Calculated properties

Formula & Symmetry & System & Method & Remark & Result \\
\hline
CuCo$_3$MoTa & R3m, no. 160 & - & PBEsol & - & density of states within about 0.2 eV of the Fermi energy 1.423 states/eV per atom; DOS spin polarization near E$_F$ 2.82 %; max. atomic spin moment m$_s$ 0.175 μB \\
GaFeY & P4/nmm, no. 129 & - & r2SCAN & doubtful: the cells may be in different spin or electronic states, so their differences needn't come from the stated change & density of states within about 0.2 eV of the Fermi energy 0.570 states/eV per atom \\
CeTi2B2 & I4/mmm & - & HSE06 & - & density of states within about 0.2 eV of the Fermi energy 0.827 states/eV per atom \\
TaTi$_4$C$_5$ & I4/m, no. 87 & on the lattice of Zr4TaC5 & HSEsol+SOC & - & density of states within about 0.2 eV of the Fermi energy 0.181 states/eV per atom \\
InSc$_3$O & Pm-3m, no. 221 & - & r2SCAN & - & density of states within about 0.2 eV of the Fermi energy 0.661 states/eV per atom; shear modulus (VRH average) 66.04 GPa; VRH-averaged elastic modulus E 163.9 GPa; elastic stiffness constant C$_{11}$ 185.4 GPa; elastic stiffness constant C$_{12}$ 65.64 GPa; elastic stiffness constant C$_{44}$ 70.50 GPa \\
NbZnI4 & C2/m & on the lattice of NbCdI4 & rev-vdW-DF2 & - & density of states within about 0.2 eV of the Fermi energy 0.711 states/eV per atom \\
Cr$_3$Ta$_2$ & I4/mmm, no. 139 & - & MS-B86bl & - & density of states within about 0.2 eV of the Fermi energy 0.694 states/eV per atom \\
Co$_3$FeSi$_2$ & C2/m, no. 12 & at 10 GPa & LDA & - & density of states within about 0.2 eV of the Fermi energy 0.997 states/eV per atom; DOS spin polarization near E$_F$ -40.37 %; max. atomic spin moment m$_s$ 2.042 μB \\
TaTe$_2$ & Fmm2, no. 42 & - & r²SCAN+rVV10 & - & density of states within about 0.2 eV of the Fermi energy 0.844 states/eV per atom; average band velocity magnitude at E$_F$ 2.849 10⁵ m/s \\
SnIr & Pm-3m, no. 221 & - & HSE06 & - & density of states within about 0.2 eV of the Fermi energy 0.691 states/eV per atom; average band velocity magnitude at E$_F$ 6.107 10⁵ m/s; energy difference ΔE with respect to the P63/mmc phase 356.4 meV per atom \\
Ir$_2$FeGe & Fm-3m, no. 225 & - & LDA & - & density of states within about 0.2 eV of the Fermi energy 1.493 states/eV per atom; average band velocity magnitude at E$_F$ 1.949 10⁵ m/s; DOS spin polarization near E$_F$ -64.74 %; max. atomic spin moment m$_s$ 2.840 μB \\
Ni8Si & I4/mmm & - & MN15-L & - & density of states within about 0.2 eV of the Fermi energy 1.037 states/eV per atom; DOS spin polarization near E$_F$ -65.54 %; max. atomic spin moment m$_s$ 0.636 μB \\
Ga$_2$Ba$_3$Ge$_2$ & Immm, no. 71 & +2.4% biaxial strain in the (001) plane & OFR2 & - & density of states within about 0.2 eV of the Fermi energy 0.332 states/eV per atom \\
Pt$_2$RuTiSi$_5$ & P3m1, no. 156 & +1.5% uniaxial strain along [0001] & r2SCAN & - & density of states within about 0.2 eV of the Fermi energy 0.331 states/eV per atom; energy relative to the unstrained structure 1.943 meV per atom; uniaxial stress σ (positive in tension) 2.569 GPa \\
HfTaZr & Imma & - & PBEsol & - & density of states within about 0.2 eV of the Fermi energy 2.164 states/eV per atom; energy difference ΔE with respect to the P3m1 phase 144.2 meV per atom \\
Ta3W2Mo3 & Pmmm & +2% biaxial strain in the (001) plane, other dimensions held & rev-vdW-DF2 & - & density of states within about 0.2 eV of the Fermi energy 0.534 states/eV per atom; energy relative to the unstrained structure 23.45 meV per atom; mean in-plane stress (negative in compression) 11.13 GPa \\